At the DFT (r2SCAN) level, HgFe(SCN)4 (I-4) shows a bulk modulus K of 8 GPa. At the DFT (r2SCAN) level, La5IrSi2 (#62) shows a partial DOS of La 5d states at E_F per eV and La atom of 0.73, a partial DOS of La 4f states at E_F per eV and La atom of 0.074, a partial DOS of Ir 5d states at E_F per eV and Ir atom of 0.15 and a partial DOS of Si 3p states at E_F per eV and Si atom of 0.19. At the DFT (r2SCAN) level, Hf5GaSb3 (#193) shows a bulk modulus K of 128 GPa. At the r²SCAN+U shifted to the HSE06 gap level, FeW3(PO4)6 (#1) shows an index of refraction at 589 nm along a principal axis tilted 59° from a of 1.74, a principal refractive index at 589 nm (axis inclined 26° to c) of 1.82 and a refractive index n at 23° from [010] (λ = 589 nm) of 1.98. At the DFT (r2SCAN) level, MgMnCu4Al2 (P4/mmm) shows a d_NN(Cu–Al) of 2.56 angstrom, a d_NN(Mn–Cu) of 2.56 angstrom and a d_NN(Mg–Cu) of 2.62 angstrom. According to DFT (r2SCAN), La2Pd3CuSb4 (P-4m2) has a Cu NQCC (absolute value) of 4.43 MHz and a highest NQR transition frequency for Cu of 2.22 MHz. According to DFT (r2SCAN), Ti3Ru4Al (R-3m) has a V/N of 14.1 Å³/atom. According to r²SCAN+rVV10 shifted to the HSE06 gap, K3NdHo2S6 (C2/m) (remark: 4f levels left out) has a lowest photon energy with direct absorption coefficient α_dir ≥ 1 μm⁻¹ of 3.81 eV, a calculated absorption onset energy minus bandgap of 0.62 eV, a lowest photon energy with direct absorption coefficient α_dir ≥ 10 μm⁻¹ of 3.93 eV, a direct optical absorption coefficient α at λ = 589 nm of 0.00 per μm and a maximum theoretical PV efficiency for a 0.5-micrometer-thick absorber (direct absorption only) of 0.3 %. At the DFT (r2SCAN) level, Tl2MnScO6 (P1) shows an electron effective mass for density of states calculations of 0.48 mₑ, an effective conduction band density of states (300 K) of 8.5e+18 cm⁻³, a spacing of the two lowest conduction bands in the spin channel of the CBM of 1.04 eV, a hole eff. mass of 8.0 mₑ, a density-of-states mass m_d* for holes of 9.3 mₑ and an effective density of states at the valence band edge at 300 K of 7.1e+20 cm⁻³. According to DFT (r2SCAN), FrTl5F6 (C2/m) has an E_g (r2SCAN, no SOC) of 3.34 eV. At the r²SCAN+U level, Rb2HgNpCl6 (#146) shows a magnetic moment on the neptunium atom of 2.88 Bohr magnetons. According to r²SCAN+rVV10 shifted to the HSE06 gap, barium hexafluoroarsenate (#1) has a static refractive index n(0) of 1.44, a high-frequency dielectric constant of 2.08, a refractive index n (λ = 589 nm) of 1.45, a long-wavelength refractive-index anisotropy of 0.007, a birefringence at 589 nm of 0.007 and an Abbe coefficient of 100. At the DFT (r2SCAN) level, LaAg4Al8 (I4/mmm) shows a formation energy per atom of -0.19 eV atom⁻¹. According to DFT (r2SCAN), AcScGa2O6 (#148) has an electric field gradient V_zz at Sc of 2.69 ×10²¹ V/m², a Sc-site field-gradient asymmetry parameter of 0.00, a Sc NQCC (absolute value) of 14.3 MHz, a highest NQR transition frequency for Sc of 3.07 MHz, an electric field gradient V_zz at Ga of 4.81 ×10²¹ V/m² and a Ga-site field-gradient asymmetry parameter of 0.00. At the DFT (r2SCAN) level, Ti3W (#225) shows a real part of the dielectric function at 633 nm of 0.88 and an imaginary part of the dielectric function at 633 nm of 14. At the r²SCAN+SOC level, Ni12ZnGe3 (P4/mmm) shows a magnetocrystalline anisotropy constant of -0.074 MJ/m³, a magnetic anisotropy energy (MAE) of -0.016 meV per magnetic atom and a spin-only magnetisation of 0.17 T. At the DFT (r2SCAN) level, Tl3DySc2S6 (#12) shows a d_NN(Sc–S) of 2.61 angstrom, a d_NN(Dy–S) of 2.72 angstrom and a d_NN(Tl–S) of 3.16 angstrom. According to DFT (r2SCAN), Y2TaB6 (#191) has a stiffness coefficient c11 of 414 GPa, a stiffness coefficient c12 of 61.3 GPa, a stiffness coefficient c13 of 120 GPa, a stiffness coefficient c33 of 380 GPa and a stiffness coefficient c44 of 212 GPa. At the r²SCAN+U shifted to the HSE06 gap level, KCoSnO4 (P2/m) shows a static refractive index n(0) of 1.89, a high-frequency dielectric constant of 3.56, a refractive index n (λ = 589 nm) of 1.94, a long-wavelength refractive-index anisotropy of 0.205, a birefringence at 589 nm of 0.236 and an Abbe coefficient of 25. According to DFT (r2SCAN), La2Co4GaAl (#164) has a R at λ = 450 nm of 45 %, a R at λ = 550 nm of 53 %, a R at λ = 633 nm of 61 % and a R at λ = 650 nm of 61 %. According to DFT (r2SCAN), SrMg6Zn2 (#123) has a shear modulus μ of 16.6 GPa, an E of 43.8 GPa, a Poisson's ratio σ of 0.32, a theoretical density of 2.87 g/cm³, a bulk modulus (K) of 39.8 GPa and a Ranganathan–Ostoja-Starzewski anisotropy index of 7.1. At the DFT (r2SCAN) level, BiFeOTe2 (P1) shows a bulk modulus K of 29 GPa. According to DFT (r2SCAN), CaBi7Ti6O24 (P1) has a V/N of 12.8 Å³/atom. At the r²SCAN+rVV10 level, La6MnBi2 (#189) shows a partial DOS of La 5d states at E_F per eV and La atom of 0.70, a partial DOS of La 4f states at E_F per eV and La atom of 0.062, a partial DOS of Mn 3d states at E_F per eV and Mn atom of 0.21, a partial DOS of Bi 6s states at E_F per eV and Bi atom of 0.007 and a partial DOS of Bi 6p states at E_F per eV and Bi atom of 0.10.